First-principles data

formula, case, theory, remark, result
gas-phase reaction Hf(MeCp)2(CH3)2 + Si(NH2)4 → Hf(NHSi(NH2)3)(MeCp)2(CH3) + CH4, second reactant: a molecular model of an amino group; surface modeled: silicon nitride, transition-state theory with Eckart tunneling on ωB97M-V//ωB97X-D3(BJ), not checked against measurements, log10 k_HPL at 100 °C (k in cm³/molecule/s) -25.5; log10 k_HPL at 200 °C (k in cm³/molecule/s) -23.8; log10 k_HPL at 300 °C (k in cm³/molecule/s) -22.6; log10 k_HPL at 400 °C (k in cm³/molecule/s) -21.8
gas-phase oxygen transfer Ru(PhEt) + N2O → RuO(PhEt) + N2, PhEt: ethylbenzene, transition-state theory with Eckart tunneling on r²SCAN-D4//ωB97X-D3(BJ) (ωB97X-V for some structures), "the same calculation in ωB97M-V missed its lab check on rates; a lower saddle may exist; needs a change of spin, so may be far slower; overstated, as the saddle lies below the reactants", "log10 k_HPL (triplet pathway, T = 100 °C, k in cm³/molecule/s) -9.5; log10 k_HPL (triplet pathway, T = 200 °C, k in cm³/molecule/s) -9.9; log10 k_HPL (triplet pathway, T = 300 °C, k in cm³/molecule/s) -10.5; log10 k_HPL (triplet pathway, T = 400 °C, k in cm³/molecule/s) -11.0"
gas-phase abstraction reaction of H atoms with MoO2Cl2 to give MoO2Cl and HCl, -, transition-state theory with Eckart tunneling on PBE0-D3(BJ)//ωB97X-D3(BJ), not checked against measurements; a lower saddle may exist, log10 k_HPL at 100 °C (k in cm³/molecule/s) -12.1; log10 k_HPL at 200 °C (k in cm³/molecule/s) -11.8; log10 k_HPL at 300 °C (k in cm³/molecule/s) -11.6; log10 k_HPL at 400 °C (k in cm³/molecule/s) -11.4
the gas-phase reaction Al(CH3)3 + cyclo[OSiH2OSiH2OSiH2] → Al(OSiH2OSiH2OSiH2CH3)(CH3)2, second reactant: a molecular model of a siloxane ring of three Si; surface modeled: silica, transition-state theory with Eckart tunneling on PW6B95-D3(BJ)//ωB97X-D3(BJ), not checked against measurements, log10 k_HPL at 100 °C (k in cm³/molecule/s) -18.2; log10 k_HPL at 200 °C (k in cm³/molecule/s) -17.5; log10 k_HPL at 300 °C (k in cm³/molecule/s) -17.0; log10 k_HPL at 400 °C (k in cm³/molecule/s) -16.5